Calculated properties

crystal, case, functional, remark, oxygen-17 quadrupolar coupling C_Q [MHz]
amorphous InGaZnO4 (cooled at 3 K/ps), "O atom (bonded to 1 In, 2 Ga and 1 Zn at 1.87 to 2.30 Å), defect-free, quenched sample 2", HSE06 on r2SCAN geometries, such values missed their lab check; a learned potential made the glass, -4.04